HSE06, on the structure from r2SCAN+rVV10, of the electrons alone, at long wavelengths predicts that silicon diiodide (space group P-3m1) has a HSE06 birefringence of 0.698 and a n (HSE06) of 2.798. ensemble Monte Carlo (on r2SCAN's valleys corrected by HSE06) predicts that double perovskite Sr2InSbO6 has a percentage fall in electron velocity from its maximum on doubling the field of 28 %, a maximum electron drift velocity of 2.13 10⁷ cm/s, a field E at which electron vd reaches 90% of v_max of 390 kV/cm, a longitudinal electron mobility (∥ E, Monte Carlo) of 120 cm²/Vs, a threshold field Eth for peak electron velocity of 510 kV/cm and an electron ⟨E⟩ at 300 kV/cm of 0.113 eV. r2SCAN meta-GGA predicts that Zr7TaN8 (space group P63/mmc) has a superconducting gap variation over the Fermi surface (r2SCAN) of 47 %, a ξ0 (clean limit, r2SCAN) of 84 nm, a r2SCAN London penetration depth λL in the clean limit of 71 nm, a r2SCAN-calculated λ × mean-squared phonon energy of 1079 meV² and a logarithmic average phonon frequency ω_log in r2SCAN of 33.5 meV. r2SCAN meta-GGA predicts that Zr3Nb2Ir3 (space group P63/mcm) has an elastic shear modulus of 70 GPa and a Young's modulus (Y) of 187 GPa.